transition-state theory with Eckart tunneling on ωB97M-V//ωB97X-D3(BJ) run on gas-phase abstraction from the tin complex Sn(N(CH3)2)4 by CH3, yielding Sn(CH3NCH2)(N(CH3)2)3 and CH4 finished: log₁₀ reaction probability per collision (100 °C, high-pressure limit) = -7.4, log₁₀ reaction probability per collision (200 °C, high-pressure limit) = -6.7, log₁₀ reaction probability per collision (300 °C, high-pressure limit) = -6.1, log₁₀ reaction probability per collision (400 °C, high-pressure limit) = -5.7
LAK on r2SCAN geometries run on amorphous gallium zinc oxide with an atomic Ga:Zn ratio of 2:1, Ga atom (neighbours O at 1.84, 1.84 and 1.93 Å; H at 1.55 Å; nearest metal Ga at 2.70 Å; 1.55 Å from the defect) at an O vacancy with one H 3.4 Å away (charge +1; as H on metal; the missing O was bonded to 2 Ga and 1 Zn; the metals nearest to the vacant site are Ga at 1.7 Å, Ga at 2.0 Å, Zn at 2.1 Å, Ga at 3.3 Å and Zn at 3.4 Å) (remark: such values missed their lab check; a learned potential made the glass; the sign means little, as η is near 1) finished: nuclear quadrupole coupling constant C_Q of ⁷¹Ga = -28.1 MHz, EFG tensor asymmetry = 0.90
B3LYP-D4/C-PCM run on fourth transition state in the aqueous cleavage of the Si-Si bond of SiH(SiH3)2-SiH3 (a cluster model of silicon) by F⁻, 4 further explicit waters, etchant at 1 mol/L, associative path; at this point: H transfer finished: interatomic distance r(Si-Si) for the bond to the departing group = 4.231 Å, magnitude of the imaginary vibrational frequency = 908 1/cm
ωB97M-V//ωB97X-D3(BJ) run on gas-phase protolysis of the niobium complex Nb(N(CH3)2)5 by H2O2 to give Nb(N(CH3)2)4(OOH) + HN(CH3)2 finished: transmission coefficient κ (Eckart tunneling, highest TS, 100 °C) = 1, transmission coefficient κ (Eckart tunneling, highest TS, 200 °C) = 1, transmission coefficient κ (Eckart tunneling, highest TS, 300 °C) = 1, transmission coefficient κ (Eckart tunneling, highest TS, 400 °C) = 1
r²SCAN run on wurtzite AlN [#186], Pd substituting for Al, net spin moment: 2 μB for charge +1, 3 μB for charge 0 (remark: such values missed their lab check) finished: lattice relaxation energy in charge state +1, starting from the relaxed structure of charge state 0 = 0.55 eV, Huang–Rhys S of the final charge state +1 after a vertical transition at the geometry of charge state 0 = 13, effective vibrational energy ħΩ of the charge +1 state along the +1/0 configuration coordinate = 30 meV, lattice relaxation energy in charge state 0, starting from the relaxed structure of charge state +1 = 0.63 eV, Huang–Rhys S of the final charge state 0 after a vertical transition at the geometry of charge state +1 = 15, effective vibrational energy ħΩ of the charge 0 state along the +1/0 configuration coordinate = 33 meV
harmonic transition-state theory on r2SCAN+rVV10//rev-vdW-DF2 run on the reaction Al(CH3)3* → Al(CH3)2* + CH3* on Al/Ni-terminated NiAl(110) precovered with 3.7 (Cp) per nm², 1.64 nm² cell (remark: the same calculation in rev-vdW-DF2 missed its lab check on clean surfaces' barriers; an adsorbed state may be short-lived; the barrier may be too high, as the path starts above the reactants' lowest state; the saddle has no imaginary mode on a rigid slab; the saddle is mainly another motion than the bond's breaking) finished: log10 of the backward rate constant in site⁻¹ s⁻¹ at 300 °C and unit coverages = 2.7
r²SCAN run on wurtzite OZn, defect pair of N substituting for O and S substituting for O, lowest-energy configuration for each charge state (remark: not checked against measurements) finished: algebraically smallest eigenvalue of P_ij, the elastic dipole tensor, in the 0 charge state (positive if the crystal expands) = 9.4 eV, intermediate principal elastic dipole component, charge 0 (sign convention: positive = expansive) = 12.4 eV, maximum eigenvalue of the elastic dipole tensor P_ij for q = 0 (positive = expansive) = 12.4 eV
PBEsol on r2SCAN geometries run on NTa2 [#162], In substituting for N, lowest-energy inequivalent site, rich limits bounded by the elemental phases or spontaneous vacancy formation, competing compounds not considered (remark: not checked against measurements) finished: In impurity formation energy in the Ta-rich limit, referenced to bulk In = 7.46 eV, In impurity formation energy in the N-rich limit, referenced to bulk In = 10.63 eV
r²SCAN run on Pd2Si [#189], Mo substituting for Pd, most stable of the symmetry-inequivalent sites finished: net Bader charge of molybdenum = 0.65 e, magnetic moment on the Mo atom = 0 Bohr magnetons, V_rel = 1.4 Å³, nearest Mo–Si separation = 2.60 Å, nearest Mo–Pd separation = 2.82 Å
HSE06 run on monoclinic HfO2 [P21/c], Sn on Hf's site next to Ta on Hf's site, net spin 1 μB at charge 0 and 0 μB at charge -1 (remark: one charge is never the lowest (negative U); such barriers missed their lab check, and real ones can be far lower) finished: classical barrier to electron trapping by the defect in charge state 0, from configuration-coordinate curves = 0.11 eV, Marcus barrier for electron capture in charge state 0 = 0.08 eV
HSE06 run on N2OSi2 [#36], defect pair of a N antisite on the O site and an O antisite on the N site, charge +1, spin 1/2, about C1 symmetry, nucleus: Si with 3 N at 1.66 to 1.70 Å and 1 O at 1.78 Å, 1.66 Å from the atom with the most spin finished: spin density integrated over the atom's Voronoi cell = 0.002 electrons, atomic s spin population ρ_s (PAW sphere) = -0.004 electrons, l = 1 component of the spin population in the atom's PAW sphere = -0.009 electrons, d-projected spin magnetization within the atom's PAW sphere = 0.008 electrons
r2SCAN+rVV10 run on a shorted capacitor of wurtzite Ga0.67Sc0.33N (0001) between Zr-ended ZrN(111) electrodes, 8 cation planes thick, ordered alloy with zigzag chains of the rarer cation, rock-salt ZrN strained to fit the film, single domain (remark: not checked against measurements) finished: second in-plane principal strain ε_2 of the electrode lattice-matched to the film (tension positive) = 2.1 %, higher principal epitaxial strain of the electrode on the film (tensile positive) = 2.1 %
r²SCAN run on C substituting for Si at the coincidence interface of tetragonal MoSi2(110) with N-terminated WC-type TaN(0001), substituting for Si 1.3 Å from the interface plane, one solute atom per 0.71 nm², matched at 4:9 surface cells, rotated by 0.1°, TaN strained by 2.8% and 2.5% (remark: not checked against measurements; an idealized interface, with no sites tried inside the TaN; the solute relaxes over 1 Å off that site) finished: segregation energy E_seg (zero: solute substituting in bulk MoSi2, negative: bound) = -1.78 eV
HSE06 run on amorphous Al2O3 capped with amorphous ZrO2, O atom (bonded to 3 Zr at 2.02 to 2.28 Å; 4.1 Å from the defect's centre; 5.0 Å into the amorphous ZrO2 from the other interface) at interstitial H (charge -1; 5.2 Å into the amorphous ZrO2 from the interface) in a stack (remark: one small model of the interface; includes a wider rearrangement of the stack) finished: IAO atomic charge of oxygen in the electronic ground state = -0.79 e
PBE0-D3(BJ) on r2SCAN+rVV10 geometries run on Zr2Al2O7 in non-crystalline form, reaction Al-O + H2 → Al-H + H-O of one molecule with one Al-O bond, local environment of one typical 1.73 Å bond: 4 O around the attacked Al, 2 Al and 1 Zr around the leaving O, whose remaining bonds make 117° and 130° with that bond (remark: not checked against measurements; a learned potential made the glass; other bonds change too; the search is unsure in glasses with a metal) finished: energy of the pre-reaction complex relative to the gas-phase molecule and the bare glass = 1.17 eV
CCSD(T)//ωB97X-D3(BJ) run on F-atom loss on electron ionization of gaseous MoFCl5 (products: MoCl5⁺ + F + 2 e⁻) (remark: not checked against measurements; some of this molecule's thresholds have a large triples correction) finished: minimum energy thermochemically required for the reaction at 0 K = 11.97 eV
r2SCAN+rVV10//rev-vdW-DF2 run on WOCl4(ads) → WOCl3(ads) + Cl(ads) on WSi2(112) (tetragonal, Si termination, H precoverage 7.2 nm⁻²), 1.24 nm² surface supercell (remark: the same calculation in rev-vdW-DF2 missed its lab check on clean surfaces' barriers; the layer rearranges into a higher form than its reference, and a lower one may exist; any barrier to entering the layer is left out; DFT didn't follow the whole path) finished: E_a,app (from the gas-phase reactant) = -1.13 eV
r2SCAN with half a core hole run on amorphous In-Zn oxide (In:Zn = 2:1), O atom (neighbours Zn at 2.01 Å (which has 4 O), In at 2.03 Å (4 O), In at 2.17 Å (6 O), In at 2.23 Å (6 O); 3.92 Å from the defect) at an O vacancy (charge +2; the missing O was bonded to 3 In and 1 Zn; nearest metals In at 2.3 Å, Zn at 2.4 Å, In at 2.7 Å, In at 2.8 Å and In at 3.0 Å), 1 eV broadening, energy scale calibrated to ZnO's measured peak (remark: such values missed their lab check; a learned potential made the glass; includes a lasting rearrangement of the glass) finished: O K-edge onset energy (σ = 0.25 Mb) = 531.43 eV, normalized first moment of the O K-edge XAS spectrum over 528–548 eV = 538.49 eV, energy of the 1st of 3 peaks in the oxygen K-edge X-ray absorption spectrum = 534.7 eV, O K-edge absorption peak energy (2nd of 3 peaks) = 537.5 eV, energy of the 3rd of 3 absorption maxima at the oxygen K edge = 540.9 eV
r2SCAN + T-matrix and Boltzmann transport run on diamond cubic Si [#227], Co interstitial, +1 charge state with 2 unpaired e⁻, excluding scattering by free carriers (remark: this method missed its lab check on dopants that give free carriers; leaves out scattering by the defect's spin or reorientation) finished: n_defect for a 10% reduction in κ_L at room temperature = 6.7e+18 per cm³, n_defect for a 50% reduction in κ_L at room temperature = 1.3e+20 per cm³
HSE06-D3(BJ)//r2SCAN+rVV10 run on clean InAs(110) surface, etch step CH3F(g) → CH3 (on 1 As) + F (on 1 In) (CH3F breaking its C-F bond), 1.57 nm² supercell (remark: not checked against measurements) finished: E_ads of the reactant (negative if bound) = -0.40 eV, reaction energy ΔE_r (product relative to isolated reactants) = -1.17 eV
CCSD(T)//ωB97X-D3(BJ) run on gaseous SiCl3(NEt2), name: trichloro(diethylamino)silane (remark: not checked against measurements) finished: adiabatic IP = 8.44 eV, adiabatic electron affinity EA_ad = 0.13 eV, E(neutral) − E(anion) at the anion's equilibrium geometry = 2.27 eV
r2SCAN on HSE06 geometries run on sapphire (Al2O3), defect pair of Ge substituting for Al and La substituting for Al, charge 0, spin 1/2, about C1 symmetry, nucleus: O with 3 Al at 1.82 to 1.97 Å and 1 Ge at 1.96 Å, 1.96 Å from the atom with the most spin (remark: this charge is never the stable one) finished: oxygen-17 quadrupole coupling constant (QCC) = 2.49 MHz, spin density integrated over the atom's Voronoi cell = 0.113 electrons
r2SCAN on r2SCAN+rVV10 geometries run on Ir(111)-(2×2) with 0.25 ML of O in fcc sites, Cl atom (bonded to Si, and to Ir of the surface) of intact adsorbed SiMe2Cl2, θ = 0.98 nm⁻² (remark: at best metastable, as a reacted form is lower) finished: ground-state partial charge on Cl from Bader analysis = -0.66 e, q_Bader(Cl) with the core hole (hole charge included) = -0.07 e, ΔN_Bader of the adsorbate (core-hole state minus ground state, overestimates charge transfer) = 0.35
LAK on r2SCAN geometries run on amorphous indium zinc oxide with an atomic In:Zn ratio of 1:2, O atom (bonded to 1 In and 3 Zn; 3.02 Å from the defect) at an O vacancy (charge 0; the missing O was bonded to 2 In and 1 Zn; nearest metals Zn at 1.6 Å, In at 1.7 Å, In at 1.8 Å, In at 3.3 Å and Zn at 3.6 Å) (remark: such values missed their lab check; a learned potential made the glass; the sign means little, as η is near 1) finished: NQCC C_Q for ¹⁷O = -2.27 MHz